Calculated properties

CdTe (space group F-43m), H interstitial at the Te-core 30° Shockley partial dislocation, b = 1/6⟨112⟩, ξ ∥ ⟨110⟩, slip plane (111), lowest-energy core configuration found, one defect every 18.5 Å along the line
functional: r2SCAN
nearest-neighbour distance of H in the bulk, charge state +1: 1.67 Å
Lowdin charge of H, bulk defect in charge state +1: -0.06 e